Calculated properties

When NiB in Cmcm (+0.75% uniaxial strain along [001]) is calculated with PET-MAD-S 1.6 (machine-learned potential) (remark: without LO-TO splitting), the highest zone-center phonon is 721 cm-1.
When WTi3O8 in C2/m (biaxially strained by +1.5% in the (010) plane) is calculated with PBE, the magnetic moment is 0.10 μB/atom.
When ordered Cd0.2Mg0.8O in I-4m2 (biaxially strained by -2.4% in the (001) plane) is calculated with PBEsol, the computed smallest direct gap is 1.774 eV.
We ran PBE+D3(BJ) on ordered Hf0.8Zr0.2Se2 in P-3m1 (biaxially strained by -1.2% in the (0001) plane) and found that its energy relative to the unstrained cell is 3.271 meV/atom and its mean in-plane stress, positive in tension is -1.780 GPa.
We ran r2SCAN on NbVC in P3m1 and found that its density of states within about 0.2 eV of the Fermi level is 0.403 states/eV per atom and its mean Fermi velocity is 2.628 10⁵ m/s.
We ran PBE on HfTi2VO8 in Cm (biaxially strained by +1.5% in the (001) plane) and found that its largest spin moment on one atom is 0.946 μB, its energy relative to the unstrained cell is 4.861 meV/atom and its mean in-plane stress, positive in tension is 4.210 GPa.
We ran r2SCAN+rVV10 on NaMnO2 in P-1 (biaxially strained by -3% in the (001) plane) and found that its computed band gap is 1.88 eV.
When AuCu2 in I4/mmm (uniaxial strain ∥ [110]: +1%) is calculated with PBEsol (remark: doubtful), the lattice constant c is 8.492 Å and the longest distance from Cu to its first shell of neighbours is 3.067 Å.